Calculated properties

C14H18CuMo4N10O13 (space group No. 2) was studied in r2SCAN+rVV10, where its O 2p orbital occupancy per atom equals 4.7, its band center ε_2p − E_VBM of occupied O states equals -2.93 eV, its N 2p orbital occupancy per atom equals 3.4, its band center ε_2p − E_VBM of occupied N states equals -5.09 eV, its H 1s orbital occupancy per atom equals 0.6 and its band center ε_1s − E_VBM of occupied H states equals -5.50 eV.
Within r²SCAN, Mn3CaP2 (space group No. 12) is found to have an electric field gradient Vzz at Ca of 2.72 ×10²¹ V/m², a Ca-site field-gradient asymmetry parameter of 0.38, an absolute value of the nuclear quadrupole coupling constant of calcium of 2.68 MHz and a highest-frequency Ca NQR line of 0.566 MHz.
GdOs2Si2 (space group I4/mmm) was studied in r²SCAN, where its density of states at the Fermi level with spin-orbit coupling equals 0.54 per eV per atom.
RbZnH2Se2O6Cl (space group No. 13) was studied in r²SCAN, where its absolute value of the nuclear quadrupole coupling constant of zinc equals 8.25 MHz, its highest-frequency Zn NQR line equals 2.24 MHz, its electric field gradient Vzz at H equals 2.84 ×10²¹ V/m², its H-site field-gradient asymmetry parameter equals 0.14, its absolute value of the nuclear quadrupole coupling constant of hydrogen equals 0.196 MHz and its highest-frequency H NQR line equals 0.154 MHz.
SnNi2Sr (space group No. 166) was studied in r²SCAN, where its Fermi-level DOS projected onto Sr 4d orbitals (per eV per Sr atom) equals 0.26, its Fermi-level DOS projected onto Ni 3d orbitals (per eV per Ni atom) equals 0.62, its Fermi-level DOS projected onto Sn 5s orbitals (per eV per Sn atom) equals 0.021 and its Fermi-level DOS projected onto Sn 5p orbitals (per eV per Sn atom) equals 0.46.
TbCo3B2 (space group P6/mmm) was studied in r²SCAN (remark: 4f moments left out), where its normalized volume derivative of the magnetic moment, (V/M)(dM/dV) equals 3.08 and its bulk modulus equals 207 GPa.
Within r²SCAN, ScHS (space group No. 187) is found to have an E_hull of 0.0 meV atom⁻¹, a cohesive energy Ec of 4.67 eV/atom and a ρ of 3.47 g/cc.
AuSbO4 (space group No. 15) was studied in r²SCAN, where its DOS effective mass md* of the conduction band equals 8.6 m_0, its CB effective density of states at 300 K equals 6.3e+20 cm⁻³, its energy separation to the next conduction band equals 0.00 eV, its valence-band hole effective mass equals 7.5 m_0, its density of states effective mass of holes equals 7.9 m_0 and its effective density of states in the valence band at 300 K equals 5.6e+20 cm⁻³.
Within r2SCAN shifted to the HSE06 gap, Rb2PbC2O6 (space group No. 166) is found to have a zero-frequency electronic refractive index of 1.72, an ε∞ of 2.96, a refractive index at 589 nm of 1.75, an optical anisotropy Δn in the long-wavelength limit of 0.152, a Δn(589 nm) of 0.168 and a V-number of 35.
Within r²SCAN, Sc4RuIr2 (space group R-3m) is found to have a DOS at the Fermi level of 0.49 per eV per atom.
Ga4In2Sr3 (space group No. 12) was studied in r²SCAN, where its nearest-neighbour spacing d(Ga–Ga) equals 2.44 Å, its In–Ga nearest-neighbor distance equals 2.64 Å and its Sr–Ga nearest-neighbor distance equals 3.45 Å.
Within r²SCAN, Y8Ge5Sb (space group No. 82) is found to have a calculated electronic band gap of 0.00 eV.